bare (111) face of copper, reaction [C4H9S]* + Si(NCO)4 → NCO* + [C4H9S]Si(NCO)3 at a full inhibitor layer of butanethiol (bound by BuSH → C4H9S* + ½ H2; 6.1 per nm²), A = 1.48 nm², P = 10 Pa | transition-state theory on rev-vdW-DF2//r²SCAN+rVV10 (remark: not checked against measurements; a surface atom is drawn up, over an unknown barrier; an inhibitor lifts off the surface, over an unknown barrier; from a constrained structure, not a true saddle; with estimated vibrations) | Arrhenius activation energy referenced to the adsorbed state at 250 °C: 4.20 eV | base-10 logarithm of the unimolecular rate constant from the adsorbed state in s⁻¹ at 250 °C: -28.7 | log10 of the reactive uptake coefficient at 250 °C: -44.0
bare CoSi2(111), ending in a Si-Co-Si trilayer, reaction [C6H5N]H* + HfCl4 → [C6H5N]HfCl3* + HCl at a full inhibitor layer of aniline (bound by aniline → C6H6N* + H*; 3.6 per nm²), 1.10 nm² cell, gas at 10 Pa | transition-state theory on optB88-vdW//r²SCAN+rVV10 (remark: not checked against measurements; from a constrained structure, not a true saddle; the true top may be higher; with estimated vibrations) | Arrhenius activation energy referenced to the adsorbed state at 250 °C: 1.56 eV | base-10 logarithm of the unimolecular rate constant from the adsorbed state in s⁻¹ at 250 °C: -1.9 | log10 of the reactive uptake coefficient at 250 °C: -12.9
amorphous HfO2 with 6.7 OH per nm², reaction O-H* + InMe3 → O-InMe2* + CH4 (InMe3 = trimethylindium) at a full inhibitor layer of aniline (bound by aniline + OH* → C6H6N* + H2O; 4.2 per nm²), 1.19 nm² cell, gas at 10 Pa | transition-state theory on optB88-vdW//r²SCAN+rVV10 (remark: not checked against measurements; one patch of a glass that a learned potential made; with estimated vibrations) | Arrhenius activation energy referenced to the adsorbed state at 250 °C: 1.38 eV | base-10 logarithm of the unimolecular rate constant from the adsorbed state in s⁻¹ at 250 °C: -4.1 | log k_b (base 10, backward reaction, s⁻¹) at 250 °C: -6.4 | log10 of the reactive uptake coefficient at 250 °C: -14.4
OH-covered wurtzite CoO(0001) (5.7 bridging OH/nm²) as a model for the native oxide on Co, reaction MoCl5 → MoCl4* + Cl* at a full inhibitor layer of 3-hexyne (bound by hexyne + H* → C6H11*; 2.8 per nm²), less one molecule per cell,, A = 1.40 nm², P = 10 Pa | transition-state theory on r²SCAN+rVV10 (remark: not checked against measurements; with estimated vibrations) | Arrhenius activation energy referenced to the adsorbed state at 400 °C: 0.34 eV | log10 of the first-order pre-exponential factor for reaction of the adsorbed species in s⁻¹ at 400 °C: 13.2 | base-10 logarithm of the unimolecular rate constant from the adsorbed state in s⁻¹ at 400 °C: 10.7 | log10 of the site-normalized forward reaction rate in s⁻¹ at 400 °C, treating the reaction as irreversible: 4.1
(101) surface of α-cristobalite SiO2 with 4.9 single Si-OH groups per nm², reaction O-H* + HfCl4 → O-HfCl3* + HCl at a full inhibitor layer of (dimethylamino)trimethylsilane (bound by SiMe3(NMe2) + H* → SiC3H9* + C2H7N; 2.5 per nm²), less one molecule per cell,, A = 1.63 nm², P = 10 Pa | transition-state theory on r²SCAN+rVV10 (remark: not checked against measurements; from a constrained structure, not a true saddle; with estimated vibrations) | Arrhenius activation energy referenced to the adsorbed state at 250 °C: 0.60 eV | log10 of the first-order pre-exponential factor for reaction of the adsorbed species in s⁻¹ at 250 °C: 13.1 | base-10 logarithm of the unimolecular rate constant from the adsorbed state in s⁻¹ at 250 °C: 7.4 | log10 of the reactive uptake coefficient at 250 °C: -0.3
bare (0001) face of ruthenium, reaction Ru(tmm)(CO)3 → Ru(tmm)(CO)2* + CO* (Ru(tmm)(CO)3 = tricarbonyl(trimethylenemethane)ruthenium) at a full inhibitor layer of 1-octanethiol (bound by OctSH → C8H17S* + ½ H2; 5.7 per nm²), A = 1.57 nm², P = 10 Pa | transition-state theory on rev-vdW-DF2//r²SCAN+rVV10 (remark: not checked against measurements; a higher saddle may lie on the way; an unconfirmed saddle; the inhibitors move aside, over an unknown barrier; with estimated vibrations) | Arrhenius activation energy referenced to the adsorbed state at 250 °C: 2.63 eV | base-10 logarithm of the unimolecular rate constant from the adsorbed state in s⁻¹ at 250 °C: -12.9 | log k_b (base 10, backward reaction, s⁻¹) at 250 °C: 9.1 | log10 of the site-normalized forward reaction rate in s⁻¹ at 250 °C, treating the reaction as irreversible: -24.9
bare (110) face of tungsten, reaction Mo(CO)6 → Mo(CO)5* + CO* at a full inhibitor layer of (dimethylamino)dimethyl(octyl)silane (bound by SiMe2(nOct)(NMe2) → SiC11H26N* + CH3*; 1.3 per nm²), A = 1.48 nm², P = 10 Pa | transition-state theory on optB88-vdW//r²SCAN+rVV10 (remark: not checked against measurements; from a constrained structure, not a true saddle; the inhibitors move aside, over an unknown barrier; the rate leaves out the wait in a deeper state, so may be far too fast; the top may be a constrained point on the way into the layer; with estimated vibrations) | Arrhenius activation energy referenced to the adsorbed state at 250 °C: 0.73 eV | base-10 logarithm of the unimolecular rate constant from the adsorbed state in s⁻¹ at 250 °C: 5.0 | log k_b (base 10, backward reaction, s⁻¹) at 250 °C: -12.7 | log10 of the reactive uptake coefficient at 250 °C: -4.4
bare TiN(100), reaction [C6H6N]* + Si2Cl6 → Cl* + [C6H6N]Si(SiCl3)Cl2 at a full inhibitor layer of aniline (bound by aniline → C6H6N* + ½ H2; 4.5 per nm²), 1.78 nm² cell, gas at 10 Pa | transition-state theory on rev-vdW-DF2//r²SCAN+rVV10 (remark: not checked against measurements; a higher saddle may lie on the way; its electronic state is in doubt; with estimated vibrations) | Arrhenius activation energy referenced to the adsorbed state at 400 °C: 2.69 eV | base-10 logarithm of the unimolecular rate constant from the adsorbed state in s⁻¹ at 400 °C: -8.4